Within DFT-HSE06, the (101) facet of Zr₃Fe₂Au (P4/mmm) (t_film = 5.9 Å) (remark: doubtful: the cells may be in different spin or electronic states, so their differences needn't come from the stated change) is found to have a work function of 3.9 eV.
Within HSEsol, the (100) facet of Pd₂PtGe₂ (Cmc2₁) (t_film = 3.8 Å) is found to have a work function of 4.9 eV.
Within DFT-r2SCAN, the (10-11) facet of Ti₃In₂ (R-3m) (t_film = 11.7 Å) (remark: doubtful) is found to have a work function of 4.2 eV.
The (110) facet of CoPtNi₂ (P4mm) (t_film = 7.4 Å) was studied in HSEsol, where its work function equals 4.9 eV.
The (001) facet of CeRuSn (C2/m) (t_film = 14.4 Å) was studied in DFT-PBEsol, where its work function equals 4.2 eV.
Within DFT-r2SCAN, a (10-10)-oriented film of Ca₃RhIn₃Ge₂ (thickness: approx. 13 Å, indexing: ordered cell) is found to have a work function of 3.1 eV.
The (11-20) facet of NiAs-type scandium monotelluride (P6₃/mmc) (t_film = 18.2 Å) was studied in r²SCAN+SOC, where its work function equals 3.4 eV.
A sheet of CoPS3 (C2/m) (1 layer) was studied in DFT (LDA), where its work function equals 5.0 eV.
Within HSEsol, the (001) facet of CaNiIn₂ (Cmcm) (t_film = 15.0 Å) is found to have a work function of 4.1 eV.
The (100) facet of Pd₂Au₂Bi (P4/mbm) (t_film = 7.2 Å) was studied in DFT-PBEsol (remark: doubtful: the cells may differ in a second way, such as a distortion that only some of them made, so their differences needn't come from the stated change), where its work function equals 4.1 eV.
Within DFT-PBEsol, a (100)-oriented film of ZrTiAg (≈9 Å thick, Ag → Cu substitution at the outermost Ag sites) is found to have a work function of 3.6 eV.
Within DFT-HSE06, the (100) surface of SrIr2Si2 (I4/mmm) (16.4 Å film) is found to have a work function of 4.2 eV.
Within DFT-PBEsol, aluminum-site zinc in a sheet of AlCl₃ (aluminium trichloride) (sublattice concentration 1/8) is found to have a work function of 7.7 eV.
Within DFT-r2SCAN, the (010) facet of TiCoP (Pnma) (t_film = 7.0 Å) is found to have a work function of 4.4 eV.
Within HISS, the (11-20) facet of double hexagonal close-packed iron(I) hydride (t_film = 6.5 Å) is found to have a work function of 3.6 eV.
Within WC, the (010) facet of Sr₂ZnGeN (P2₁/m) (t_film = 9.4 Å) is found to have a work function of 3.2 eV.
A nanosheet of HfTaV₂S₈ (P2/m) (1-layer slab) was studied in DFT (LDA), where its work function equals 5.8 eV.
The (001) facet of Hf₂Zr₂Nb₃N₇ (C2/m) (t_film = 14.0 Å) was studied in DFT-PBEsol, where its work function equals 2.8 eV.
The (100) facet of Sc₄AsTe₃ (I4/mmm) (t_film = 14.2 Å) was studied in r²SCAN+SOC, where its work function equals 3.2 eV.
The (010) facet of Ca₂AuGa (Amm2) (t_film = 4.1 Å) was studied in DFT-PBEsol, where its work function equals 2.5 eV.
Within AM05, the (101) facet of ZrCo₂Ni₄ (I4/mmm) (t_film = 7.3 Å) is found to have a work function of 4.4 eV.
A (001) film of VMo11 (about 13 Å thick ({110} on the underlying cubic axes)) was studied in DFT-r2SCAN, where its work function equals 4.6 eV.
Within DFT-HSE06, a (110) film of TaMn (about 13 Å thick, with Fe for the outermost Mn) (remark: doubtful) is found to have a work function of 4.8 eV.
Within DFT-PBEsol, the (001) surface of Nb6Mo5Al (Immm) (6.8 Å film) is found to have a work function of 4.9 eV.